Simulation summary

* gaseous MnEt(CO)4, name: tetracarbonyl(ethyl)manganese: ωB97X-D3(BJ) shortest Mn-C distance (center to ligand) 1.807 Å, longest Mn-C distance (center to ligand) 2.040 Å, smallest C-Mn-C angle 88 degrees, largest C-Mn-C angle 176 degrees